Simulation summary

Calculations on Sn_1 on Mg(0001) with RPBE (remark: the same calculation in r2SCAN+rVV10 missed its lab check on metal adatoms) yield an adsorption energy from the free atom (negative if bound) of -2.524 eV.
With RPBE, we obtain for a single Fe adatom on bare NiSi(010), in the setting Pnma, whose b is the shortest axis (remark: the same calculation in r2SCAN+rVV10 missed its lab check on metal adatoms; probably depends on the cell's size; functionals disagree on its spin; the thin slab distorts; the surface is metastable, as it has a lower form) an adsorption energy from the free atom (negative if bound) of -4.229 eV.
With rev-vdW-DF2, we obtain for an isolated Sn adatom on the bare InAs(110) surface (remark: the same calculation in r2SCAN+rVV10 missed its lab check on metal adatoms; the adatom is metastable, as it's lower once it enters or rearranges the surface) an adsorption energy from the free atom (negative if bound) of -2.578 eV.
With rev-vdW-DF2, we obtain for a single V adatom on clean RuAl(110) (remark: the same calculation in r2SCAN+rVV10 missed its lab check on metal adatoms; functionals disagree on its spin) an adsorption energy from the free atom (negative if bound) of -5.295 eV.
Calculations on an isolated B atom adsorbed on the basal plane of single-layer 1T-HfS2 with DFT (PBEsol) (remark: not checked against measurements) yield an adsorption energy from the free atom (negative if bound) of -4.321 eV.
With r2SCAN+rVV10, we obtain for a single Ru adatom on monolayer 1T-PtS2 (remark: this method missed its lab check on metal adatoms; a lower site may have been missed; the adatom is metastable, as it's lower once it enters or rearranges the surface; functionals disagree on its spin) an adsorption energy from the free atom (negative if bound) of -3.292 eV.
With r2SCAN+rVV10, we obtain for a single Al atom adsorbed on Ru(0001) at a biaxial strain of −3% (remark: this method missed its lab check on metal adatoms) an adsorption energy from the free atom (negative if bound) of -4.219 eV.
With RPBE, we obtain for Au_1 on Ni(100) (remark: the same calculation in r2SCAN+rVV10 missed its lab check on metal adatoms) an adsorption energy from the free atom (negative if bound) of -2.833 eV.